Ca2Rh3As3 (Immm, #71)
functional: DFT-r2SCAN
magnetic moment per atom: 0.00 Bohr magnetons per atom

Y2Bi2O (C2/m, #12)
functional: r2SCAN+rVV10
magnetic moment per atom: 0.00 Bohr magnetons per atom

silver indium tungstate (AgInW2O8) (P2/c, #13)
functional: DFT-HSE06
magnetic moment per atom: 0.00 Bohr magnetons per atom

C (Immm)
functional: HSE06+D3
magnetic moment per atom: 0.00 Bohr magnetons per atom